* Fe5GeB2 [I4/mcm]: DFT (PBEsol) average phonon-limited current spin polarization 50 %, phonon-limited current spin polarization P, maximized over direction 53 %, magnitude of the mean phonon-limited current spin polarization 50 %, minimum eigenvalue of the electron-phonon resistivity tensor ρe-ph at 300 K 53.21 micro-ohm cm
* TbScAgGa3 [P3m1]: DFT (r2SCAN) bandwidth of hyperbolic dispersion 0.04 eV, chroma C* 5, L* 80.6, a* (redness/greenness) -1, b* 4, smallest principal plasma frequency ħω_p 1.57 eV
* Ca7W4O19 [C2/m, no. 12]: a calculation of effective masses (r²SCAN on HSE06's structure, without spin-orbit coupling) electron DOS mass 2.40 mₑ, DOS effective mass md* for holes 6.15 mₑ, average effective mass of holes 6.74 mₑ, smallest splitting between the lowest and next conduction bands near the conduction band minimum 0.03 eV, m*e along the lightest axis 0.49 mₑ, heaviest principal electron mass 9.96 mₑ
* GaGeO3 [P-31m, no. 162]: r²SCANh theoretical direct gap Eg^dir 3.91 eV, crystal density 5.06 g/cm3, ΔE vs. competing phases 62 meV atom⁻¹